Simulation summary

DFT (r2SCAN) run on Hf2Ta3NbW2Si4 (Pm) finished: mean distance from Ta to its 15 nearest neighbours = 3.025 Å, mean distance from Nb to its 15 nearest neighbours = 3.026 Å